DFT results

| compound | symmetry | functional | B/G | longitudinal wave velocity [km/s] | shear wave velocity [km/s] | Debye sound velocity v_D [km/s] | Θ_D [K] | theoretical minimum κ_L [W/m·K] |
|---|---|---|---|---|---|---|---|---|
| MnH₂CPO₆ | C2/m, monoclinic | r²SCAN+U | 3.45 | 5.40 | 2.47 | 2.78 | 378 | 1.2 |
| MgMnP₂O₇ | P2₁/c, monoclinic | r²SCAN+U | 2.08 | 7.59 | 4.11 | 4.59 | 607 | 1.7 |